Simulation summary

Compound & Symmetry & Case & Theory & Remark & Formation energy with Fermi level at valence band top (charge +1) [eV] & Formation energy with Fermi level in mid gap [eV] \\
\hline
wurtzite CdS & P63mc & Al on Cd's site, in the growth that favours it most, with chemical potentials relative to the elements of -0.9 eV for Al and 0 eV for Cd & r2SCAN+rVV10 with HSE06 band edges & not checked against measurements & -1.75 & -0.64 \\